compound & symmetry & method & remark & result \\
\hline
Mg$_3$Al$_{14}$O$_{24}$ & Cm & r2SCAN & signs depend on the cell's orientation & piezoelectric constant d31 0.2 pC/N; piezoelectric constant d32 -0.6 pC/N; piezoelectric constant d33 0.7 pC/N; piezoelectric constant d35 0.0 pC/N \\
KCoPO$_4$·H$_2$O & Pc & r2SCAN+U and HSE06 & signs depend on the cell's orientation & piezoelectric constant d11 -4.0 pC/N; piezoelectric constant d12 0.8 pC/N; piezoelectric constant d13 -1.6 pC/N; piezoelectric constant d15 -7.4 pC/N; piezoelectric constant d24 -3.6 pC/N; piezoelectric constant d26 5.3 pC/N \\
BaGeB2S6 & P1 & r2SCAN & signs depend on the cell's orientation & piezoelectric constant d31 1.3 pC/N; piezoelectric constant d32 0.5 pC/N; piezoelectric constant d33 -6.0 pC/N; piezoelectric constant d34 4.7 pC/N; piezoelectric constant d35 -5.7 pC/N; piezoelectric constant d36 -7.9 pC/N \\
Al2SbAs & P-4m2 & r2SCAN+rVV10 and r2SCAN & signs depend on the cell's orientation & piezoelectric constant d15 -1.8 pC/N; piezoelectric constant d31 -0.8 pC/N \\